Computed values

Compound	Space group	System	Method	Remark	Formation energy [eV]
monoclinic In$_5$AlAsSb$_5$	Cm, no. 8	neutral In$_\text{Sb}$ defect (site 4 of 5), 36-atom cell, from the pure elements	DFT-PBEsol	doubtful	1.48
MgCO3	P321	neutral Mg vacancy (site 1 of 2), 45-atom cell, from the pure elements	MACE-MPA-0 (machine-learned potential)	-	7.24
tetragonal SrFe$_2$PAs	I4mm, no. 107	neutral V$_\text{Sr}$ defect, 25-atom cell, from the pure elements	DFT-HSE06	doubtful: it includes the strain energy of another functional's geometry	3.36
trigonal Hf$_3$IrAu$_2$Al$_3$	P31m, no. 157	neutral V$_\text{Au}$ defect, 27-atom cell, from the pure elements	r2SCAN+SOC	doubtful: it includes the strain energy of another functional's geometry	3.42
keutschite (AgCu$_2$AsS$_4$)	-	neutral S$_\text{As}$ defect, 40-atom cell, from the pure elements	DFT-HSE06	doubtful: it includes the strain energy of another functional's geometry	2.88
tetragonal RuCuAl$_4$	P4/mmm, no. 123	neutral V$_\text{Cu}$ defect, under +0.75% of biaxial strain in the (001) plane, 24-atom cell, from the pure elements	PET-MAD-S 1.6 (machine-learned potential)	-	1.10
monoclinic In$_3$Ga$_3$AsSb$_5$	Cm, no. 8	neutral In$_\text{Ga}$ defect (next to 4 Sb), 36-atom cell, from the pure elements	DFT-PBEsol	-	0.02
triclinic CaAu$_{10}$Ag$_2$	P-1, no. 2	neutral V$_\text{Ag}$ defect, 26-atom cell, from the pure elements	DFT-PBEsol	-	0.76
Sr5Al6	P-6m2	neutral Sr vacancy (14-fold site), 33-atom cell, Al-rich	PET-OMAD-S (machine-learned potential)	-	1.20
monoclinic HfPt$_7$	C2/m, no. 12	neutral N$_\text{i}$ defect, 32-atom cell, Pt-rich	PET-OMat-S (machine-learned potential)	-	2.37
trigonal Rh$_3$Ge$_2$	P-3m1, no. 164	neutral H$_\text{i}$ defect, 30-atom cell, Ge-rich	SG4	doubtful: it includes the strain energy of another functional's geometry	0.22
tetragonal Ga$_2$NP	P-4m2, no. 115	neutral V$_\text{P}$ defect, 32-atom cell, from the pure elements	DFT-HSE06	doubtful: it includes the strain energy of another functional's geometry	2.78
monoclinic CdZn$_5$SSe$_5$	Cm, no. 8	neutral S$_\text{Se}$ defect (site 5 of 5), 36-atom cell, from the pure elements	MACE-MPA-0 (machine-learned potential)	-	-0.05
rhombohedral Li$_4$ZnN$_2$	R-3m, no. 166	neutral Li$_\text{Zn}$ defect, 28-atom cell, from the pure elements	MS1	doubtful: it includes the strain energy of another functional's geometry	1.31
monoclinic Y$_2$Pt$_2$In$_3$	C2/m, no. 12	neutral V$_\text{Pt}$ defect, 28-atom cell, from the pure elements	DFT-r2SCAN	-	2.32
monoclinic Ta$_4$W$_3$Mo$_4$	C2/m, no. 12	neutral Ta$_\text{Mo}$ defect (next to 3 Mo, 2 Ta and 3 W), 44-atom cell, from the pure elements	PET-OMat-S (machine-learned potential)	-	-0.09
tetragonal UGeTe	I4/mmm, no. 139	neutral V$_\text{Te}$ defect, 30-atom cell, from the pure elements	PET-OMat-S (machine-learned potential)	-	2.98
orthorhombic Mg$_5$Pt$_6$Al	Immm, no. 71	neutral Pt$_\text{Mg}$ defect (site 2 of 3), 24-atom cell, from the pure elements	PET-MAD-S 1.6 (machine-learned potential)	-	1.54
tetragonal Ba$_2$Au$_4$Zn$_3$Ga	P-4m2, no. 115	neutral Au$_\text{Zn}$ defect (5-fold site), 30-atom cell, from the pure elements	r2SCAN+SOC	doubtful: it includes the strain energy of another functional's geometry	-0.07
hexagonal La$_7$Ir$_3$	P6$_3$mc, no. 186	neutral Ir$_\text{i}$ defect, 40-atom cell, Ir-rich	DFT-HSE06	doubtful: it includes the strain energy of another functional's geometry	-0.59
Sr2CaAu4Ga3	P-4m2	neutral Sr vacancy, 30-atom cell, from the pure elements	r2SCAN+SOC	doubtful: it includes the strain energy of another functional's geometry	2.79
monoclinic Zn$_6$S$_3$Se$_2$Te	Cm, no. 8	neutral V$_\text{Zn}$ defect (next to 1 S, 1 Se and 2 Te), 36-atom cell, from the pure elements	DFT (LDA)	doubtful: it includes the strain energy of another functional's geometry	2.27
monoclinic Sn$_3$Ge$_2$SiN$_8$	Cm, no. 8	neutral Ge$_\text{Sn}$ defect (4-fold site), 28-atom cell, from the pure elements	DFT-PBEsol	-	-0.24
BaSr2Cu	R3m	neutral Cu vacancy, 28-atom cell, from the pure elements	DFT-HSE06	doubtful: it includes the strain energy of another functional's geometry	-0.29